Computed values

Q: What does PET-OMat-S (machine-learned potential) give for Ta<sub>3</sub>IrRu<sub>3</sub>Al (I4mm, No. 107) (remark: doubtful: the cell and its end members may not have kept one structure)?
A: The ΔH<sub>mix</sub> relative to Ta<sub>3</sub>Ru<sub>4</sub>Al (P4/mmm) and Ta<sub>3</sub>Ir<sub>4</sub>Al (P4/mmm) is 33.40 meV/atom.

Task: estimate the PBE0@PBE result for the (001) face of KHgS (C2/m, No. 12) (14.2 Å slab).
Answer: calculated min. direct gap 2.587 eV